Computed values

When the reaction H(g) + SiH3* → SiH2* + H2(g) (abstraction by a radical) at a surface C atom on otherwise H-covered diamond(111) (a neighbouring C bears H, 0.88 nm² cell) is calculated with r2SCAN+rVV10 (remark: this method missed its lab check on barriers), the forward reaction barrier from the adsorbed state is 0.02 eV, the transition state energy with respect to the isolated reactants is -0.10 eV, the E_a,rev (from adsorbed products) is 0.76 eV and the overall reaction barrier, maximum energy rise from any state to a subsequent state, including product desorption is 0.04 eV.

We ran PBE0-D3(BJ)/SMD//B3LYP-D4 on the reaction of H2SO5 with SiF2-Si in aqueous solution (Si-Si bond oxidation, (100)-like edge of a Si10 cage cluster capped with H) (3 more explicit waters, c(etchant) = 1 mol/L, etchant preassembled, oxidation in multiple steps) (remark: this method missed its lab check) and found that its free energy of activation ΔG_act (25 °C, max. rise from reactants or any prior minimum) is 78.1 kJ/mol and its log10(k_Eyring/s⁻¹) per bond at 25 °C with 1 mol/L pre-associated etchant is -0.9.

We ran HSE06 on r2SCAN geometries on a Ga atom (bonded to 5 O; 3.71 Å from the defect) at interstitial H (charge -1; as a hydroxyl; nearest metals Ga at 2.3 Å, Ga at 2.5 Å, Ga at 2.6 Å, Ga at 2.7 Å and Ga at 2.7 Å) in amorphous indium gallium oxide with an atomic In:Ga ratio of 1:5 (remark: such values missed their lab check; a learned potential made the glass; metals trap two of the electrons, and in HSE06 such forms are almost never as stable as charge +1; includes a lasting rearrangement of the glass) and found that its ⁷¹Ga C_Q is 9.7 MHz.

When interstitial F in Ta5N6 (P63/mcm) (most stable site, F next to 6 N and 2 Ta, F taken from HF with release of H2) is calculated with DFT-r2SCAN (remark: not checked against measurements; the real crystal is probably full of vacancies, unlike this ideal one), the solution energy without ZPE correction is 2.50 eV and the ZPE-corrected solution energy is 2.45 eV.